Within r²SCAN+rVV10, the reaction OctPO3H2 → C8H18O3P* + H* (by O-H scission, opening one of the surface's Si-O bonds; OctPO3H2 = octylphosphonic acid) on methylated amorphous SiO2 (a model of SiOCH), with 2.8 Si-CH3 and 1.4 OH per nm² (2.90 nm² cell) (remark: this method missed its lab check on barriers; one patch of a glass that a learned potential made; the slab may have a lower form) is found to have an activation energy from the adsorbed state of 1.44 eV and an apparent barrier (transition state vs. separated reactants) of -0.04 eV. The reaction ZrCp(NMe2)3 → ZrC11H23N3* (in which the surface's N-Si bond parts; ZrCp(NMe2)3 = (cyclopentadienyl)tris(dimethylamido)zirconium) on amorphous Si3N4 with 4.3 NH2 and 4.3 NH per nm² (1.16 nm² cell) was studied in optB88-vdW//r²SCAN+rVV10 (remark: r2SCAN+rVV10 missed its lab check on barriers; its edge-sharing tetrahedra may be unusually reactive; one patch of a glass that a learned potential made; the slab has a lower form), where its activation energy from the adsorbed state equals 1.65 eV and its apparent barrier (transition state vs. separated reactants) equals 0.35 eV. The reaction Si-H* + SiH(NMe2)3 → Si-SiH(NMe2)2* + HNMe2 (ligand exchange on a hydrogen-ended surface) on Si(100)-(2×1), with one H on each dimer atom (1.18 nm² cell) was studied in rev-vdW-DF2//r²SCAN+rVV10 (remark: not checked against measurements), where its activation barrier relative to the adsorbed state equals 1.08 eV, its apparent activation energy (TS relative to the separated reactants) equals 0.55 eV, its reverse reaction barrier relative to the adsorbed product state equals 0.78 eV and its overall activation energy, largest rise from any state to a later one, with desorption included equals 1.08 eV. Within HSE06-D3(BJ)//r²SCAN+rVV10 with a CCSD(T) cluster correction, the etch step (*Si)Si(OH)3 + H2O(g) → *SiH + Si(OH)4(g) (H2O breaking the last Si-Si back bond; once the site has reacted with 2 H2O) on H-covered Si$_{0.5}$Ge$_{0.5}$(100) surface (2×1, 1 H on each dimer atom) (site: Si, initial bonds (Å): O 1.63, O 1.64, O 1.65, Si 2.36, bond broken: 2.36 Å, cell area: 1.22 nm²) (remark: r2SCAN+rVV10 missed its lab check on barriers; one random arrangement of the alloy) is found to have an activation barrier relative to the adsorbed reactants of 1.57 eV and an E(TS) − E(separated reactants) of 1.16 eV. Within optB88-vdW//r²SCAN+rVV10, the reaction O-H* + MoCl5 → O-MoCl4* + HCl on OH-terminated amorphous TiO$_{2}$ (4.1 OH nm⁻²) (1.46 nm² of surface per supercell) (remark: r2SCAN+rVV10 missed its lab check on barriers; includes a surface proton's move; one patch of a glass that a learned potential made) is found to have an activation energy from the adsorbed state of 0.49 eV.